DFT results

| Formula | Case | Functional | Remark | Singlet energy relative to the triplet [kJ mol⁻¹] |
|---|---|---|---|---|
| gaseous RhO(C2H4)2(acac) | acac: acetylacetonate | PBE0-D3(BJ)//ωB97X-D3(BJ) | the singlet is spin-contaminated, so the true gap may be twice this | 32.1 |
| gaseous Ni(NH2)2 | - | ωB97M-V//ωB97X-D3(BJ) | the singlet is spin-contaminated, so the true gap may be twice this | 30.0 |
| gaseous Mo(NH2NH)I3 | - | PBE0-D3(BJ)//ωB97X-D3(BJ) | the singlet is spin-contaminated, so the true gap may be twice this | 32.3 |
| gaseous MoBrCl3 | - | PBE0-D3(BJ)//ωB97X-D3(BJ) | the singlet is spin-contaminated, so the true gap may be twice this | 35.0 |
| gaseous Mo(CH3N(CH3)NH)I3 | - | r2SCAN-D4//ωB97X-D3(BJ) | the singlet is spin-contaminated, so the true gap may be twice this | 36.2 |
| gaseous NiH2 | - | r2SCAN-D4//ωB97X-D3(BJ) | a ground state's spin is unsure | -6.2 |
| gaseous V(CH3NCH2)(N(CH3)2)3 | - | r2SCAN-D4//ωB97X-D3(BJ) | a ground state's spin is unsure | -42.0 |
| gaseous Re(CH3)Cl4 | - | PW6B95-D3(BJ)//ωB97X-D3(BJ) | the singlet is spin-contaminated, so the true gap may be twice this; strong spin-orbit coupling is left out | 28.7 |
| gaseous Re(CH3N(CH3)NH)Cl4 | - | r2SCAN-D4//ωB97X-D3(BJ) | the singlet is spin-contaminated, so the true gap may be twice this; strong spin-orbit coupling is left out | 46.1 |
| gaseous IrO(Me-amd)(CO) | Me-amd: N,N'-dimethylacetamidinate | PW6B95-D3(BJ)//ωB97X-D3(BJ) | the singlet is spin-contaminated, so the true gap may be twice this; strong spin-orbit coupling is left out | 25.3 |
| gaseous Re(C2H5)Cl4 | - | ωB97M-V//ωB97X-V | the singlet is spin-contaminated, so the true gap may be twice this; strong spin-orbit coupling is left out | 33.3 |
| gaseous Ni(SiHCl2)(dmap) | dmap: 1-dimethylamino-2-propoxide | ωB97M-V//ωB97X-D3(BJ) | a ground state's spin is unsure | 12.3 |